Computed values

We ran DFT (PBEsol) on LaSm5IrSe2 (Amm2) (on the lattice of LaLu5IrSe2) and found that its magnetization M is 3.54 μB/atom.